r²SCAN predicts that an ordered substitutional alloy with Ge occupying 1/8 of the Si sites in Si in Fd-3m (Si7Ge (P-43m), uncharged cell, stretched in the [111] direction with all other strains free to relax) has a strain energy at 15% tensile strain of 218.5 meV per atom, a strain energy at 17.5% tensile strain of 281.1 meV per atom, a strain energy at 18.8% tensile strain of 314.2 meV per atom, a strain energy at 20% tensile strain of 344.4 meV per atom, a strain energy at 21.2% tensile strain of 375.6 meV per atom and a strain energy at 22.5% tensile strain of 406.1 meV per atom. rev-vdW-DF2 gives Si adatom on Mo(110) precovered with 10.7 Si atoms per nm² (surface cell area 1.12 nm²) (remark: an adsorbed state may be short-lived) a d_min(Si_ads-Si_surf) of 2.45 Å and a nearest surface Mo distance from adsorbate Si of 2.69 Å. ωB97M-V//ωB97X-D3(BJ) predicts that gaseous Mo(iPr)Cl5 (name: pentachloro(isopropyl)molybdenum) has a Cl 3p contribution to the orbital from which the electron is removed in vertical ionisation of 54 %, a Mo 4d contribution to the orbital from which the electron is removed in vertical ionisation of 23 %, a C 2p contribution to the orbital from which the electron is removed in vertical ionisation of 17 % and an rms radius of the orbital vacated by ionization without geometry relaxation of 2.1 Å. ωB97M-V//r²SCAN+rVV10 predicts that adsorbed MoO2Cl2 on the clean p(2×2)-reconstructed Si0.5Ge0.5(100) surface with buckled dimers (not dissociated, surface concentration 0.82E14 cm-2) (remark: the same calculation in r2SCAN+rVV10 missed its lab check; one random arrangement of the alloy; at best metastable, as a reacted form is lower in r2SCAN+rVV10) has an Ead (negative values indicate attraction to the surface) of -2.31 eV. r²SCAN+SOC + Boltzmann transport with a constant mean free path predicts that Pt5CdAs in P4/mmm (crystal structure from r2SCAN) (remark: the same calculation in r2SCAN missed its lab check) has an apparent carrier concentration from the magnitude of the mean Hall coefficient at 295 K of 0.956 ×10²² cm⁻³ and a μ_Hall/ℓ (T = 295 K, MFP ℓ in nm) of 3.87 cm²/Vs. GGA-PBEsol predicts that an As interstitial in monoclinic ZrO2 in P2_1/c (in the lowest-lying minimum on its diffusion path) (remark: not checked against measurements) has a lowest of the three principal elastic dipole components, charge -1, Fermi level pinned to the VBM (positive = lattice dilation) of 8.6 eV, a middle principal elastic dipole moment at charge -1, Fermi level at VBM (sign convention: positive expands the crystal) of 16.3 eV and a largest principal value of the elastic dipole tensor in charge state -1 with the Fermi level at the VBM (positive for lattice expansion) of 25.9 eV. harmonic transition-state theory on rev-vdW-DF2 gives the reaction W((CH3)3CN)(N(CH3)2)2* → W(N(CH3)2)2* + (CH3)3CN* on Si-terminated tetragonal WSi2(112) (remark: this method missed its lab check on barriers) a decadic logarithm of the forward rate coefficient in s⁻¹ at 200 °C of 0.9, a decadic logarithm of the forward rate coefficient in s⁻¹ at 300 °C of 3.0, a decadic logarithm of the forward rate coefficient in s⁻¹ at 400 °C of 4.5 and a 300 °C reverse rate constant per site at unit coverages, log10(k/s⁻¹) of 0.2. PBE0-D3(BJ)//ωB97X-D3(BJ) gives gaseous SnH3Ph (name: trihydrido(phenyl)tin) (remark: not checked against measurements) an IP_vert of 9.04 eV and an adiabatic IP of 8.74 eV. RPBE gives [1-210] symmetric tilt grain boundary with (20-25) boundary plane in hcp Ru (remark: not checked against measurements) a work of separation of the interface of 4.32 J/m^2. a collision-limit estimate on CCSD(T)//PBE0-D3(BJ) gives the gas-phase reaction [ZnH(NEt2)]2 → 2 ZnH(NEt2) (remark: not checked against measurements) an upper-limit estimate of log10(k∞ / s⁻¹) at T = 200 °C of 2.1, an upper-limit estimate of log10(k∞ / s⁻¹) at T = 300 °C of 5.1 and an upper-limit estimate of log10(k∞ / s⁻¹) at T = 400 °C of 7.1. harmonic transition-state theory on RPBE//rev-vdW-DF2 gives the reaction Co(tmeda)Cl2* + SiH3* → Co(tmeda)Cl* + SiH3Cl* on Co/Si-terminated CoSi(100) (tmeda: tetramethylethylenediamine) (remark: the barrier may be far too high, as the path may not begin at the reactant's lowest pose) a log10(kf/s⁻¹) at 200 °C, per site at unit coverages of 7.0, a log10(kf/s⁻¹) at 300 °C, per site at unit coverages of 8.1, a log10(kf/s⁻¹) at 400 °C, per site at unit coverages of 8.9 and a 300 °C reverse rate constant per site at unit coverages, log10(k/s⁻¹) of 8.9. r²SCAN+rVV10 predicts that cobalt substituting for tungsten next to one hydrogen adatom in free-standing monolayer 2H-WS2 has a ground-state charge for electron chemical potential at midgap of 0.00 e.